Calculated properties

| Crystal | Symmetry | Case | Functional | Result |
|---|---|---|---|---|
| LaPdTl | P-62m | (0001) surface, ending in Pd2Tl3 over La3Pd | DFT-r2SCAN | work function Φ 3.9 eV |
| O'-form P$_2$O$_5$ | - | O self-interstitial (O$_\text{i}$) | r²SCAN+rVV10 with HSE06 band edges | (+1/0) donor level above the valence band 1.50 eV; (+1/0) donor level below the conduction band 5.93 eV; (0/-1) acceptor level above the valence band 3.15 eV; (0/-1) acceptor level below the conduction band 4.29 eV; (-1/-2) double acceptor level above the valence band 3.43 eV; (-1/-2) double acceptor level below the conduction band 4.00 eV |